DFT results

According to r2SCAN ΔSCF on HSE06 geometries, an N atom (bonded to 2 Si at 1.69 to 1.75 Å and 1 Al at 1.76 Å; bonded to the added Al; 3.0 Å into the amorphous Si3N4 from the interface) at a Si dangling bond (backed by three N) with Al in place of the Si (charge 0; 1.8 Å into the amorphous Si3N4 from the interface) in a stack of SiO2 on Si3N4 (remark: atoms' shifts narrowly missed their lab check; one small model of the interface) has a core-level N 1s binding-energy shift (relative to the same atom without the defect) of -0.36 eV.

According to r2SCAN+rVV10, Mg-doped orthorhombic Pbcn Hf0.75Zr0.25O2 with 3.12% of cation sites doped and charge-compensating O vacancies on 1.56% of O sites (cell and ions relaxed to zero stress, single Hf23Zr8MgO63 SQS cell) (remark: not checked against measurements) has an energy relative to the polar Pca21 phase of 86.4 meV per formula unit.

According to RPBE on r2SCAN geometries, chromium at the scandium position (CrSc) in AlSc [Pm-3m] (remark: not checked against measurements) has a solution energy (against bulk Cr and bulk Sc) of 1.22 eV.

At the r2SCAN+rVV10 level, Mg_4/WC(0001)-W (clean surface, W-terminated) (lowest-energy 3D or upright configuration) shows a shortest Mg-Mg distance within the cluster of 2.90 Å, a shortest distance to a surface W atom of 2.86 Å, a net Bader charge on the cluster of 2.64 e, a net Hirshfeld spin moment on the cluster of 0.0 μB and an adhesion energy against the free cluster frozen in this shape (positive if bound) of 5.85 eV.

At the HSE06 on r2SCAN geometries level, an In atom (bonded to 4 O; 2.97 Å from the defect) at an O vacancy holding one H (charge +1; as H on metal; the missing O was bonded to 2 In and 2 Zn; nearest metals Zn at 1.9 Å, In at 2.1 Å, Zn at 2.6 Å, In at 3.0 Å and In at 3.6 Å) in amorphous In-Zn mixed oxide with a molar In-to-Zn ratio of 1:1 (remark: such values missed their lab check, which had only other elements; a learned potential made the glass) shows a quadrupole coupling C_Q of ¹¹⁵In of -360 MHz.

According to DD-r2SCAN, the aluminum-carbon pair (AlSi–CSi) in low quartz (silicon(IV) oxide) (μ_tot(q = +1) = 2 μB, μ_tot(q = 0) = 1 μB) (remark: the carrier changes its orbital on the way; from an extrapolated curve; such barriers missed their lab check, and real ones can be far lower) has a classical capture barrier from the configuration-coordinate curves (hole capture at charge 0) of 0.06 eV.

At the r2SCAN on HSE06 geometries level, La on Zr's site next to W on Hf's site in HfZrO4 [Pc] (polar orthorhombic phase, Hf and Zr in alternate (001) planes, charge -1, spin 1, about C1 symmetry, nucleus: La with 8 O at 2.24 to 2.90 Å, part of the defect, 3.76 Å from the atom with the most spin) (remark: hardly checked against measurements for such a metal; the isotropic part lacks core polarization) shows an isotropic ¹³⁹La hyperfine coupling a of -0.12 MHz and an axial ¹³⁹La hyperfine coupling b (A∥ = a + 2b) of -0.58 MHz.

According to RPBE-D3//r2SCAN+rVV10, the N adatom on clean rutile GeO2(110) (0.93 adsorbates per nm²) (remark: not checked against measurements; depends on the slab's thickness) has an adsorption energy (negative if bound) of -1.28 eV and an adsorption energy (against half a free N2 molecule) of 3.78 eV.

According to PBEsol on rescaled r2SCAN geometries (VASP), Pd on Ag's site at the coherent twin boundary on (111) in Ag [Fm-3m] (relative to its site in the bulk) (remark: not checked against measurements) has a site energy (0.0 Å from the fault's middle, in hexagonal stacking) of 0.020 eV and a site energy (2.4 Å from the fault's middle, in cubic stacking) of 0.010 eV.

According to DFT (r2SCAN), a Ga atom (bonded to 5 O; 3.91 Å from the defect) at an O vacancy with one H 2.8 Å away (charge -1; as H on metal; the missing O was bonded to 3 Ga; the metals nearest to the vacant site are Ga at 1.5 Å, Ga at 1.7 Å, Ga at 2.2 Å, Ga at 3.2 Å and Ga at 3.3 Å) in amorphous In-Ga mixed oxide with a molar In-to-Ga ratio of 1:5 (remark: not checked against measurements; a learned potential made the glass; metals trap two of the electrons, and in HSE06 such forms are almost never as stable as charge +1; without the cell's charged background, about 0.2 eV higher per unit of positive charge; with the core hole its sign may differ) has an initial-state Ga 1s binding-energy shift (relative to its element's mean in the defect-free film) of -0.28 eV and an initial-state Ga 1s binding-energy shift (relative to the same atom without the defect) of 0.00 eV.

At the ωB97M-V//ωB97X-D3(BJ) level, the gas-phase ion-pair formation e⁻ + Mo(acac)3 → Mo(acac)2⁺ + acac⁻ + e⁻ (acac: acetylacetonato) (remark: not checked against measurements) shows a thermochemical threshold energy at 0 K of 7.30 eV.

According to BEEF-vdW on rev-vdW-DF2 geometries, an ordered monolayer of the phosphonic acid C8H19O3P (R-PO(OH)2 → RPO3H* + H*, R = octyl, H* on a surface anion) on uncoated MgO(100) substrate (3.25 molecules/nm², 2 per cell) (remark: not checked against measurements) has a reaction energy per molecule (from the uncoated surface and the gas, negative if favourable) of -2.43 eV.